Calculated properties

| Crystal | System | Functional | Shortest bond length Ir-Ir [Å] | Longest bond length Ir-Ir [Å] | Bond length Ir-O (to the adsorbate) [Å] |
|---|---|---|---|---|---|
| Ir(111) with one fcc-bound O atom per four top-layer Ir atoms (2×2 periodicity) | surface Ir atom (bonded to 9 Ir, and to O of the adsorbate; 1.2 Å below the adsorbate-free surface's top heavy atom) beside intact adsorbed tBuOH, at a coverage of 0.98/nm² | r²SCAN+rVV10 | 2.71 | 2.74 | 2.22 |